rev-vdW-DF2 predicts that the (2-1-11) Cu2HfI6 surface in P-3, trigonal (remark: perhaps lowered by a distortion) has a surface energy of 0.1 J m-2. r2SCAN+rVV10 predicts that the (21-30) WC-type TaN surface has a surface energy of 3.8 J m-2. r2SCAN meta-GGA gives the (0001) LiY2Rh3 surface in R-3m, rhombohedral (remark: perhaps lowered by a distortion) a surface energy of 1.5 J m-2. DFT (PBE) gives the (101) SrAg2Si2 surface in I4/mmm, tetragonal a surface energy of 0.9 J m-2. r2SCAN meta-GGA gives the (10-11) Hf surface in P6/mmm, hexagonal a surface energy of 2.0 J m-2. r2SCAN meta-GGA gives the (102) ReOsSi3 surface in P-4c2, tetragonal a surface energy of 1.6 J m-2. r2SCAN meta-GGA gives the (001) ZnMo6S8 surface in P1, triclinic a surface energy of 0.4 J m-2. r2SCAN meta-GGA gives the (10-13) ordered SrGa1.5Al0.5 surface in P-6m2, hexagonal a surface energy of 1.0 J m-2. r2SCAN meta-GGA predicts that the (100) NaCaPd2P2 surface in Pmc2_1, orthorhombic has a surface energy of 0.9 J m-2. r2SCAN+rVV10 predicts that the (331) surface of CaScAu2 in Fm-3m has a surface energy of 1.1 J m-2. r2SCAN+rVV10 predicts that the (010) BaGa surface in Cmcm, orthorhombic has a surface energy of 0.4 J m-2. r2SCAN+rVV10 gives the (0001) NaLiPt2Al2 surface in P-3m1, trigonal (alt. termination) a surface energy of 0.8 J m-2. r2SCAN+rVV10 predicts that the (111) NaPb3 surface in Pm-3m, cubic has a surface energy of 0.5 J m-2. r2SCAN+rVV10 predicts that the (001) α-Li3BN2 surface (remark: may be polar) has a surface energy of 1.8 J m-2. r2SCAN+rVV10 predicts that the (111) half-Heusler LiGaSi surface (remark: may be polar) has a surface energy of 1.0 J m-2. r2SCAN+rVV10 gives the (130) surface of LaCoSn2 in Cmcm (no spin) (remark: perhaps lowered by a distortion) a surface energy of 1.3 J m-2. DFT (PBE) gives the (11-20) surface of LaTh2 in P6/mmm a surface energy of 0.9 J m-2. r2SCAN+rVV10 predicts that the (112) surface of Ta2Si in I4/mcm has a surface energy of 3.0 J m-2. DFT (PBE) predicts that the (10-10) LaRe3B2 surface in P6/mmm, hexagonal has a surface energy of 1.9 J m-2. r2SCAN+rVV10 predicts that the (10-11) ThPt3B2 surface in P6/mmm, hexagonal has a surface energy of 0.8 J m-2. r2SCAN+rVV10 gives the (11-23) surface of KZnSb in P63/mmc a surface energy of 0.6 J m-2. r2SCAN+rVV10 gives the (100) Ba3BiN surface in Pm-3m, cubic a surface energy of 0.7 J m-2. r2SCAN+rVV10 predicts that the (10-10) delta-MoN surface in P6_3mc, hexagonal has a surface energy of 2.7 J m-2. DFT (PBE) gives the (100) Li2MgPt surface in Fm-3m, cubic a surface energy of 0.7 J m-2. r2SCAN+rVV10 gives the (010) CsBaInTe3 surface in Cmcm, orthorhombic a surface energy of 0.2 J m-2. r2SCAN meta-GGA gives the (20-21) Ac3Mg3Ni2Ag surface in P-62m, hexagonal (without spin polarization) a surface energy of 0.8 J m-2. r2SCAN meta-GGA predicts that the (10-10) YRu3B2 surface in P6/mmm, hexagonal has a surface energy of 2.4 J m-2. r2SCAN+rVV10 predicts that the (0001) PbTi2SnO6 surface in R-3, rhombohedral has a surface energy of 0.1 J m-2. r2SCAN+rVV10 gives the (101) BaZnBiSb surface in I4/mmm, tetragonal a surface energy of 0.6 J m-2. r2SCAN meta-GGA predicts that the (11-20) Ac3Mg3Ni2Zn surface in P-62m, hexagonal (another termination, nonmagnetic calculation) has a surface energy of 0.9 J m-2. r2SCAN+rVV10 gives the (10-11) BaUO4 surface in R-3m, rhombohedral a surface energy of 0.9 J m-2. r2SCAN meta-GGA predicts that the (11-20) Zr3Tc2Ga3B surface in P6_3/mcm, hexagonal has a surface energy of 1.9 J m-2.